DFT results

compound & space group & functional & signed inversion gap at the r2SCAN level (positive if normal, negative if inverted) [eV] \\
\hline
tin selenide Sn$_6$Se$_5$ & #12 & r2SCAN with spin-orbit coupling & 0.53 \\
BiSbTe3 & Pnma & r2SCAN with spin-orbit coupling & 0.51 \\
TiAsTe & #71 & r2SCAN with spin-orbit coupling & -1.52 \\
rock-salt HfC & - & r2SCAN with spin-orbit coupling & -1.76 \\
Zr-Mo-Al compound ZrMoAl$_6$ & #123 & r2SCAN with spin-orbit coupling & -2.49 \\
alpha-Ta$_2$C & #164 & r2SCAN with spin-orbit coupling & -2.17 \\
zinc-blende GaAs & - & r2SCAN with spin-orbit coupling & 0.94 \\